We ran r²SCAN on In<sub>2</sub>Mg (I4/mmm) and found that its frequency of the lowest Γ-point optical mode (negative values denote imaginary frequencies) is 47.78 cm-1.
When In<sub>2</sub>Ni<sub>3</sub>AgZr<sub>2</sub> (P-4m2) is calculated with SevenNet-0 (machine-learned potential) (remark: doubtful: it relaxed to a cell whose proportions differ from the given one's by over 8%), the frequency of the lowest Γ-point optical mode (negative values denote imaginary frequencies) is 36.95 cm-1.
We ran PBEsol on CaBa<sub>3</sub>Te<sub>4</sub> (P4/mmm) and found that its frequency of the lowest Γ-point optical mode (negative values denote imaginary frequencies) is 30.07 cm-1.
When CoRu8 (I4/mmm) is calculated with MACE-MPA-0 (machine-learned potential), the frequency of the lowest Γ-point optical mode (negative values denote imaginary frequencies) is 132.9 cm-1.
We ran PBEsol on LuLa<sub>6</sub>Se<sub>8</sub> (Fm-3m) and found that its frequency of the lowest Γ-point optical mode (negative values denote imaginary frequencies) is 63.67 cm-1.
We ran SevenNet-l3i5 (machine-learned potential) on Ir<sub>2</sub>Nb<sub>5</sub>Ti (P-4m2) and found that its frequency of the lowest Γ-point optical mode (negative values denote imaginary frequencies) is 55.66 cm-1.
When Zn<sub>2</sub>CdMg<sub>3</sub>Te<sub>6</sub> (Cm) is calculated with PET-MAD-S 1.6 (machine-learned potential), the frequency of the lowest Γ-point optical mode (negative values denote imaginary frequencies) is 31.93 cm-1.
When CoV<sub>8</sub> (I4/mmm) is calculated with PET-OMat-S (machine-learned potential), the frequency of the lowest Γ-point optical mode (negative values denote imaginary frequencies) is 143.8 cm-1.